First-principles data

Cl at the Σ9 (114)[1-10] symmetric tilt grain boundary in bcc Mo, one solute atom per 0.84 nm²
functional: GGA-PBEsol
remark: the same calculation in r2SCAN missed its lab check
segregation energy at the preferred site with respect to the substitutional position in bulk Mo (negative = exothermic): -2.32 eV